Computed values

We ran r2SCAN on Fe10Pt17Al3 (C2) and found that its magnetic moment is 1.2 μ_B/atom.
When As2STh2 (Pnma) is calculated with r2SCAN+rVV10, the crystallographic density D_x is 8.34 g/cm3, the E_compound − E_competing phases is 103 meV atom⁻¹, the E_coh per atom is 6.07 eV per atom and the Fermi-level density of states is 0.08 per eV per atom.